First-principles data

Compound, Space group, Method, Result
SnMo2O5, P21/c, "PET-MAD, harmonic, on a structure that the potential relaxed and DFT didn't", "wavenumber of the lowest-lying q = 0 optical phonon computed with an ML potential (negative for an unstable mode) 48 1/cm; highest Γ-point phonon frequency without LO-TO splitting (machine-learning potential) 670 1/cm; lowest cell-doubling zone-boundary phonon frequency (MLIP, imaginary modes shown as negative) 16 1/cm; imaginary soft-mode frequency from an ML potential (most negative value, 0 if none) 0 1/cm; maximum phonon frequency (machine-learning potential) 691 1/cm; MLIP-predicted mean phonon wavenumber 333 1/cm"
Sr-Mo-Al compound Sr3Mo2Al3, Cmcm, "PET-OMat, harmonic, on a structure that the potential relaxed and DFT didn't", "wavenumber of the lowest-lying q = 0 optical phonon computed with an ML potential (negative for an unstable mode) 6 1/cm; highest Γ-point phonon frequency without LO-TO splitting (machine-learning potential) 356 1/cm; lowest cell-doubling zone-boundary phonon frequency (MLIP, imaginary modes shown as negative) 2 1/cm; imaginary soft-mode frequency from an ML potential (most negative value, 0 if none) 0 1/cm; maximum phonon frequency (machine-learning potential) 361 1/cm; MLIP-predicted mean phonon wavenumber 165 1/cm"
CrSi3 (chromium silicide), Pmma, "PET-OMat, harmonic, on a structure that the potential relaxed and DFT didn't", "wavenumber of the lowest-lying q = 0 optical phonon computed with an ML potential (negative for an unstable mode) 56 1/cm; highest Γ-point phonon frequency without LO-TO splitting (machine-learning potential) 518 1/cm; lowest cell-doubling zone-boundary phonon frequency (MLIP, imaginary modes shown as negative) 20 1/cm; imaginary soft-mode frequency from an ML potential (most negative value, 0 if none) 0 1/cm; maximum phonon frequency (machine-learning potential) 518 1/cm; MLIP-predicted mean phonon wavenumber 304 1/cm"
Li2IrTeSe5, P21/c, "PET-MAD, harmonic, on a structure that the potential relaxed and DFT didn't", "wavenumber of the lowest-lying q = 0 optical phonon computed with an ML potential (negative for an unstable mode) 35 1/cm; highest Γ-point phonon frequency without LO-TO splitting (machine-learning potential) 380 1/cm; lowest cell-doubling zone-boundary phonon frequency (MLIP, imaginary modes shown as negative) 22 1/cm; imaginary soft-mode frequency from an ML potential (most negative value, 0 if none) 0 1/cm; maximum phonon frequency (machine-learning potential) 380 1/cm; MLIP-predicted mean phonon wavenumber 162 1/cm"
SnGe2O5, P-3, "PET-MAD, harmonic, on a structure that the potential relaxed and DFT didn't", "wavenumber of the lowest-lying q = 0 optical phonon computed with an ML potential (negative for an unstable mode) 8 1/cm; highest Γ-point phonon frequency without LO-TO splitting (machine-learning potential) 752 1/cm; lowest cell-doubling zone-boundary phonon frequency (MLIP, imaginary modes shown as negative) -4 1/cm; maximum phonon frequency (machine-learning potential) 774 1/cm"
Y2Mn2O5 (yttrium manganese oxide), P-3m1, "PET-OMat, harmonic, on a structure that the potential relaxed and DFT didn't", "wavenumber of the lowest-lying q = 0 optical phonon computed with an ML potential (negative for an unstable mode) 88 1/cm; highest Γ-point phonon frequency without LO-TO splitting (machine-learning potential) 510 1/cm; lowest cell-doubling zone-boundary phonon frequency (MLIP, imaginary modes shown as negative) 46 1/cm; imaginary soft-mode frequency from an ML potential (most negative value, 0 if none) 0 1/cm; maximum phonon frequency (machine-learning potential) 580 1/cm; MLIP-predicted mean phonon wavenumber 281 1/cm"
YRu3P4 (yttrium ruthenium phosphide), P2_1/m, "PET-OMat, harmonic, on a structure that the potential relaxed and DFT didn't", "wavenumber of the lowest-lying q = 0 optical phonon computed with an ML potential (negative for an unstable mode) 24 1/cm; highest Γ-point phonon frequency without LO-TO splitting (machine-learning potential) 472 1/cm; lowest cell-doubling zone-boundary phonon frequency (MLIP, imaginary modes shown as negative) 12 1/cm; imaginary soft-mode frequency from an ML potential (most negative value, 0 if none) 0 1/cm; maximum phonon frequency (machine-learning potential) 472 1/cm; MLIP-predicted mean phonon wavenumber 248 1/cm"
Sc2Ir2B (scandium iridium boride), C2/m, "PET-MAD, harmonic, on a structure that the potential relaxed and DFT didn't", "wavenumber of the lowest-lying q = 0 optical phonon computed with an ML potential (negative for an unstable mode) 58 1/cm; highest Γ-point phonon frequency without LO-TO splitting (machine-learning potential) 655 1/cm; lowest cell-doubling zone-boundary phonon frequency (MLIP, imaginary modes shown as negative) 26 1/cm; imaginary soft-mode frequency from an ML potential (most negative value, 0 if none) 0 1/cm; maximum phonon frequency (machine-learning potential) 698 1/cm; MLIP-predicted mean phonon wavenumber 249 1/cm"